According to HSE, interstitial selenium in tetragonal ordered Mg0.2Cd0.8Se (space group I-4) has a transition level above valence band (+2/+1) of 0.12 eV, a transition level below conduction band (+2/+1) of 1.82 eV, a transition level above valence band (+1/0) of 0.34 eV and a transition level below conduction band (+1/0) of 1.60 eV.